{"compound": "TiPdCuAu", "space_group": "I-4m2", "method": "revTPSS", "total magnetic moment per atom [Bohr magnetons per atom]": 0.13}
{"compound": "Mg2PbSnTe4", "space_group": "P2/m", "method": "M08-HX", "calculated band gap [eV]": 2.52}
{"compound": "N5Ta2Ti2V", "space_group": "P-6m2", "method": "PET-OMat-S (machine-learned potential)", "compression modulus [GPa]": 294}
{"compound": "F6Li2NaZn", "space_group": "Fm-3m", "method": "HSE06", "calculated band gap [eV]": 0.00}
{"compound": "GaInP2", "space_group": "Cmmm", "system": "at 3 GPa", "method": "GFN1-xTB (tight binding)", "volume per atom [Å3/atom]": 24.4}
{"compound": "LaPRh", "space_group": "I41md", "method": "r2SCAN+rVV10", "average DOS within approximately ±0.2 eV of the Fermi level [states/eV per atom]": 0.521}
{"compound": "Zn5SnSi", "space_group": "P4/mmm", "method": "SevenNet-0 (machine-learned potential)", "volume per atom [Å3/atom]": 18.4}
{"compound": "CuAg3Br4", "space_group": "P-43m", "method": "HSE06", "energy relative to the composition-weighted average of CuBr and AgBr in their F-43m forms [meV per atom]": 4.129}
{"compound": "Cu2In2MgS5", "space_group": "Cm", "method": "HSE06", "calculated band gap [eV]": 1.30}
{"compound": "CrB-type VB", "space_group": "Cmcm", "system": "+2.4% biaxial strain in the (100) plane", "method": "AM05", "lowest zone-centre optic mode frequency (negative when imaginary) [cm-1]": 282.5}
{"compound": "NbTa", "space_group": "Fd-3m", "method": "MS0", "average DOS within approximately ±0.2 eV of the Fermi level [states/eV per atom]": 1.349, "average band velocity magnitude at EF [10⁵ m/s]": 5.657}
{"compound": "BrIOSr2", "space_group": "Ima2", "system": "-1.5% biaxial strain in the (100) plane", "method": "MACE-MPA-0 (machine-learned potential)", "volume per atom [Å3/atom]": 30.5}
{"compound": "In2AlGaTe4", "space_group": "Cm", "method": "MS0", "remark": "doubtful: it includes the strain energy of another functional's geometry", "ΔEf [eV atom⁻¹]": -0.30}
{"compound": "CaCoSn", "space_group": "P4/nmm", "method": "r2SCAN", "density [g/cm³]": 5.204, "nearest-neighbor distance averaged over all atoms [angstrom]": 2.778, "lattice parameter a [angstrom]": 4.539, "length of lattice vector c [angstrom]": 6.745, "average Co-site bond length (4 nearest neighbors) [angstrom]": 2.626}
{"compound": "BaCdO2", "space_group": "P3121", "method": "PET-OMat-S (machine-learned potential)", "elastic modulus C44 [GPa]": 15.71, "Hill-averaged Poisson ratio": 0.388, "longitudinal sound velocity vl (polycrystalline) [km s⁻¹]": 3.973, "vt (polycrystal) [km s⁻¹]": 1.699, "Debye temperature derived from elastic moduli [K]": 208.7}
{"compound": "Ba2NbO6Ti", "space_group": "Fm-3m", "system": "at 4 GPa", "method": "PBEsol", "average DOS within approximately ±0.2 eV of the Fermi level [states/eV per atom]": 0.201}